According to harmonic transition-state theory on optB88-vdW//rev-vdW-DF2, the step in which adsorbed C2H2 and adsorbed O react to give adsorbed CHC and adsorbed OH on Ru(10-11) (remark: the same calculation in rev-vdW-DF2 missed its lab check on barriers) has a log10 of the forward rate constant in s⁻¹ at 200 °C, per site at unit coverages of 0.2, a log10 of the forward rate constant in s⁻¹ at 300 °C, per site at unit coverages of 2.5, a log10 of the forward rate constant in s⁻¹ at 400 °C, per site at unit coverages of 4.1 and a log10(k_rev/s⁻¹) at 300 °C, per site at unit coverages of 5.0.
At the PBE0-D3(BJ)//ωB97X-D3(BJ) level, the gas-phase dissociative ionization e⁻ + Si(nPr) → Si + nPr⁺ (rearranged) + 2 e⁻ (remark: not checked against measurements) shows a minimum energy thermochemically required for the reaction at 0 K of 10.00 eV.
According to G0W0 from r²SCAN + r²SCAN+rVV10 relaxation energies, an aluminum interstitial in zinc-blende ZnTe (remark: a lower state may be missing; the guest may have taken a host atom's site; spin-orbit coupling matters here, and is left out; not converged with the cell's size; not checked against measurements) has a (2+/+) charge transition level above the VBM of 0.73 eV.
At the HSE06 (relaxed in HSE06) level, two H trapped at one O vacancy in amorphous In–Ga–O with an In:Ga cation ratio of 1:5 (n-type limit (E_F at the CBM), references ½O2 and ½H2) (remark: a learned potential made the glass; not checked against measurements) shows a root-mean-square deviation of the formation energy from its site average, charge +2 of 0.54 eV and a root-mean-square deviation of the formation energy from its site average, charge 0 of 0.21 eV.
At the DFT (r2SCAN) level, copper at the coincidence-lattice interface between the (110) face of Mo and the (0001) face of Ru (one solute per 1.05 nm² of interface, lattice-matched at 15:16 surface cells with a 24.7° twist, mismatch strain of 3% and 0.9% taken up by Ru) (remark: this method missed its lab check; an idealized interface, with no sites tried inside the Ru) shows a Rice-Wang change in cleavage work per impurity atom (negative when embrittling), impurity left on the Ru side of the cleaved interface of 0.03 eV and a change in work of separation per unit area (solute on the Ru fracture surface) of 0.00 J/m2.
At the DFT (LDA) level, MoS2 (bottom)/MoS2 (middle)/WS2 (top) in AbA BaB AbA registry (atomic planes listed from the bottom, A/B/C for anions, layers strained to share one in-plane unit cell) (remark: not checked against measurements) shows a valence-band maximum (VBM) vs. vacuum above the slab of -5.461 eV and an energy of the conduction band bottom with the top-side vacuum level set to zero of -4.491 eV.
At the HSE06 ΔSCF level, the mean line of the regular Ga atoms inside the amorphous InGaZn4O7 in a stack of amorphous Al2O3 film on amorphous InGaZn4O7 (remark: one small model of the interface) shows a Ga 2p binding energy measured from the amorphous InGaZn4O7 valence-band maximum minus that of gaseous GaCl3 measured from the vacuum level of -11.01 eV.
At the scalar-relativistic r²SCAN level, the Cr + Mo system (two neutral atoms in free space) (for the lowest state found, signed by the polarity of the molybdenum end) shows a dipole at 0.25 Å internuclear separation of 4.80 D, a dipole at 0.3 Å internuclear separation of 2.52 D, a dipole at 0.35 Å internuclear separation of 1.95 D, a dipole at 0.4 Å internuclear separation of 0.35 D, a dipole at 0.45 Å internuclear separation of -1.30 D and a dipole at 0.5 Å internuclear separation of -2.92 D.
At the scalar-relativistic r²SCAN level, the Ca + Fe system (two neutral atoms in free space) (energy: CM frame, scattering: classical, potential: repulsive part, state: lowest found) (remark: not checked against measurements) shows a momentum transfer cross-section σ_mt at a collision energy of 100 eV of 2.93 Å², a momentum transfer cross-section σ_mt at a collision energy of 300 eV of 1.79 Å², a momentum transfer cross-section σ_mt at a collision energy of 1000 eV of 0.977 Å² and a momentum transfer cross-section σ_mt at a collision energy of 3000 eV of 0.473 Å².
According to ωB97X-D3(BJ), the gas-phase oxidative addition of SiH2Cl2 to Rh(acac) to give Rh(SiH2Cl)(acac)Cl (acac: acetylacetonate) (remark: a ground state's spin is unsure) has a ΔS_rxn at 298 K and 1 bar of -188.2 J/(mol K) and a zero-point energy correction to the reaction enthalpy of 5.3 kJ/mol.
According to hybrid DFT (HSE06), near-interfacial V_O defect containing 2 added H atoms, a-HfO2 on a-InGaZnO4 (6.3 Å from interface 1 on the amorphous InGaZnO4 side) (remark: one site in one model; the passivant doesn't stay bonded at the defect; this method missed its lab check) has an isotropic hyperfine coupling constant A_iso of the 69Ga nucleus with the most spin density, charge state +3 of 1073.9 MHz.
According to hybrid DFT (HSE06), adsorbed K atom (K_ad) on free-standing monolayer 1T-SnS2 (remark: a carrier spreads over the cell; such sites, shapes and spins missed their lab check) has a spin magnetic moment per supercell, charge state 0 of 1 μ_B, a nearest-neighbor distance of the K atom (to S) in the 0 charge state of 3.18 Å, a K atom height h relative to the outer atomic plane of the sheet at charge 0 of 2.40 Å and a Bader charge of the K atom in charge state 0 of 0.91 e.
At the r²SCAN-D4//ωB97X-D3(BJ) level, the homogeneous gas reaction in which IrCl(CO)2 oxidatively adds NH3 to afford IrH(NH2)Cl(CO)2 (remark: the same calculation in ωB97M-V missed its lab check on transition metals' reaction enthalpies) shows a ΔH_rxn at 298 K of -56.0 kJ/mol.
At the B2GP-PLYP-D3(BJ)//ωB97X-D3(BJ) level, the gas-phase dissociative electron attachment e⁻ + GeMe3F → GeMe2F + CH3⁻ (remark: not checked against measurements) shows a minimum energy thermochemically required for the reaction at 0 K of 3.48 eV.
At the ωB97M-V/C-PCM//B3LYP-D4 level, the aqueous cleavage of the Hf-O bond of Hf(OH)3-OZr(OH)3 (a cluster model of doped or mixed HfO2) by F⁻ (3 additional explicit H₂O, etchant at 1 mol L⁻¹, path starting with binding of the new group at the metal center) (remark: this method missed its lab check; includes the metal's uptake of water; the metal may hold too few waters; forms with a further bridge, which can be much lower, were left out) shows a Gibbs energy change ΔG for forming the prereaction complex from the separated reactants at 25 °C of -61.5 kJ/mol, a Gibbs energy of activation Δ‡G for TS1 measured from the isolated reactants (formation of the Hf-F bond, 25 °C) of -53.3 kJ/mol, a G(first intermediate) − G(separated reactants) at 25 °C (intermediate with the bond intact and a new non-water group on the metal) of -144.0 kJ/mol, a Gibbs energy ΔG at 25 °C of transition state 2 (2 hydrogen transfers) referenced to infinitely separated reactants of -106.3 kJ/mol, a ΔG(separated reactants → Int2) at 25 °C, with the bond still intact and a new ligand other than water on the metal of -145.6 kJ/mol and a ΔG(TS3, Hf–O cleavage) vs. separated reactants at 25 °C of -73.3 kJ/mol.
At the ωB97X-D3(BJ) level, gaseous TiH3Cl⁻ (doublet, anion of: chlorotrihydridotitanium) shows a zero point energy (ZPE) of 0.427 eV, a smallest harmonic wavenumber of 161 cm-1 and a largest harmonic wavenumber of 1582 cm-1.
At the r²SCAN + spin-orbit coupling + Boltzmann transport with a constant relaxation time level, Li5Sn2 [R-3m] (r2SCAN structure) (remark: the same calculation in r2SCAN missed its lab check on Hall coefficients for a constant mean free path) shows a weak-field ordinary Hall coefficient at 295 K with the magnetic field along the a axis of 4.21 ×10⁻¹⁰ m³/C, a R_H (ordinary, B → 0, B ∥ c, T = 295 K, negative if electron-like) of 2.74 ×10⁻¹⁰ m³/C and an ordinary R_H at 295 K (low-field limit, directional average, negative if electron-like) of 3.72 ×10⁻¹⁰ m³/C.
At the DD-r²SCAN level, substitutional molybdenum on the aluminum site in wurtzite aluminum nitride [P63mc] (most stable configuration of each charge state) (remark: the spin is unsure; not checked against measurements) shows a relaxation volume in charge state 0 of 5.8 Å³, a biaxial strain coefficient of the formation energy, (001) plane, tensile strain positive, charge state q = 0 of -211 meV/%, a dE_f/dε for uniaxial stress ∥ [100] (ε > 0 in tension, q = 0, min. over orientations) of -88 meV/% and a strain derivative of the defect formation energy for uniaxial stress along [100] (tensile strain positive), charge state 0, maximum over defect orientations of -69 meV/%.
At the r²SCAN+rVV10 level, boron-doped wurtzite GaN (16.7% of cation sites) ((0001) thin film, -1% epitaxial strain, one Ga40B8N48 SQS supercell, lowest unconstrained path found for ferroelectric switching of 48 f.u.) (remark: not checked against measurements) shows a polarization switching barrier of 114.7 meV per formula unit.
According to ωB97M(2)//PBE0-D3(BJ), the gas-phase reaction Si(NEtMe)4 + HF → SiF(NEtMe)3 + HNEtMe (remark: not checked against measurements) has an enthalpy of reaction at 298 K of -89.8 kJ/mol.
According to ωB97M-V/SMD//B3LYP-D4 with no outer waters, the reaction [WO(O2)(OH)2(H2O)2] + H2O2 ⇌ [WO(O2)2(H2O)2] + 2 H2O in aqueous solution (ligand, in any protonation state: peroxide) (remark: not checked against measurements, and ωB97M-V/SMD's mean absolute error on binding constants is 8.1 log units) has a log K value for the reaction at 25 °C of 2.4 and a standard Gibbs free energy of reaction at 25 °C of -13.9 kJ/mol.
At the binary-encounter-Bethe (BEB) theory on Hartree-Fock orbitals with an ωB97M-V threshold level, gaseous OsS (name: osmium monosulfide) (remark: not checked against measurements; Hartree-Fock's electronic state may differ from DFT's) shows an electron-impact total ionization cross section (TICS) at 70 eV of 9.54 Å², an electron-impact total ionization cross section (TICS) at 100 eV of 8.97 Å², an electron-impact total ionization cross section (TICS) at 200 eV of 6.86 Å², an electron-impact total ionization cross section (TICS) at 500 eV of 3.94 Å² and an electron-impact total ionization cross section (TICS) at 1000 eV of 2.37 Å².
According to r²SCAN + Boltzmann transport with electron-phonon scattering, tetragonal Nb4N3 (remark: this method missed its lab check on Hall coefficients for a constant mean free path; the phonons aren't converged) has a weak-field ordinary Hall coefficient at 295 K with the magnetic field along the a axis of 0.107 ×10⁻¹⁰ m³/C, a R_H (ordinary, B → 0, B ∥ c, T = 295 K, negative if electron-like) of 1.48 ×10⁻¹⁰ m³/C, an ordinary R_H at 295 K (low-field limit, directional average, negative if electron-like) of 0.564 ×10⁻¹⁰ m³/C and a μ_Hall (295 K, e-ph scattering only, from direction-averaged quantities) of 1.6 cm²/Vs.
At the harmonic transition-state theory on r²SCAN+rVV10//rev-vdW-DF2 level, the reaction AlI2* → AlI* + I* on Al/Co-terminated CoAl(110) (remark: the same calculation in rev-vdW-DF2 missed its lab check on barriers; a bond is so stretched that an adsorbate may be little more than its pieces; the slab's lower magnetic state isn't used) shows a log₁₀ of the forward rate constant k_f (s⁻¹) at 200 °C of 10.7, a log₁₀ of the forward rate constant k_f (s⁻¹) at 300 °C of 11.1 and a log₁₀ of the forward rate constant k_f (s⁻¹) at 400 °C of 11.3.
At the HSE06-D3(BJ)//r²SCAN+rVV10 with a ωB97M-V cluster correction level, the reaction MoCl5 → MoCl4(CH3)* + Cl* (in which the surface's Si-C bond parts, with what it took from the surface in brackets) on amorphous SiO2 with 4.1 Si-CH3 per nm² (1.45 nm² cell) (remark: not checked against measurements; may include the release of crowding strain; one patch of a glass that a learned potential made; the slab may have a lower form) shows a reaction energy to the adsorbed products, relative to the separated reactants of -0.80 eV.
At the B2GP-PLYP-D3(BJ)//ωB97X-D3(BJ) level, the MoCl2 + H channel of gas-phase MoHCl2 dissociation (remark: not checked against measurements) shows a BDE at 0 K of 2.42 eV.
At the harmonic transition-state theory on RPBE//rev-vdW-DF2 level, the reaction cyclo[C(CH3)CH2CH2CH2CH]* → cyclo[C(CH3)CH2CH2CHCH]* + H* on Sc/Si-terminated ScSi(010) (axes c < a < b) (remark: the program warned about an electronic state; the reactant is unbound in this method, so this means little) shows a log₁₀ of the forward rate constant k_f (s⁻¹) at 200 °C of 4.6, a log₁₀ of the forward rate constant k_f (s⁻¹) at 300 °C of 5.9 and a log₁₀ of the forward rate constant k_f (s⁻¹) at 400 °C of 6.9.
According to ωB97M-V//r²SCAN+rVV10, the reaction HBpin → B(pin)* + H* (HBpin = pinacolborane) on a-Al2O3 with a surface OH coverage of 7.2 per nm² (cell footprint 1.11 nm²) (remark: not checked against measurements; one patch of a glass that a learned potential made; the product is barely a minimum; the slab has a lower form) has a reaction energy to the adsorbed products, relative to the separated reactants of -0.57 eV.
At the LC-ωPBE-D3(BJ)/SMD//B3LYP-D4 level, the aqueous oxidation of the Si-H bond of Si(SiH3)2(OH)-H (a cluster model of silicon) by peracetic acid (3 further explicit waters, etchant at 1 mol/L, an alternative to the lowest path found, one-step oxidation) (remark: this method missed its lab check) shows a Gibbs free energy of activation ΔG‡ at 25 °C for the greatest climb from the reactants or any previously reached minimum of 148.8 kJ/mol.
At the PBE0-D3(BJ) level, the gas-phase reaction SiH3(NMe2) → SiH4 + MeN=CH2 shows an imaginary frequency of the transition state (absolute value) of 956 cm-1, a transition-state C-H bond length (bond being broken) of 1.941 Å, a transition-state Si-N bond length (bond being broken) of 1.827 Å and a Si-H distance of the forming bond at the TS of 1.755 Å.
At the rev-vdW-DF2 level, CH3CHNHCH3 on Ni-terminated delta-Ni2Si(100) (axes b < a < c) shows a shortest interfacial C–Si bond, adsorbate C to surface Si of 1.98 Å, a shortest interfacial N–Ni bond, adsorbate N to surface Ni of 1.98 Å, a C–C bond distance in the adsorbate of 1.52 Å and a max. C-N bond length (adsorbate) of 1.50 Å.
According to ωB97M-V//ωB97X-D3(BJ), the gas-phase dissociative ionization e⁻ + Hguan → CH3CHNC(N(CH3)2)NHCH(CH3)2⁺ + CH3 + 2 e⁻ (parent molecule: N,N'-diisopropyl-N'',N''-dimethylguanidine) has a minimum energy thermochemically required for the reaction at 0 K of 7.83 eV.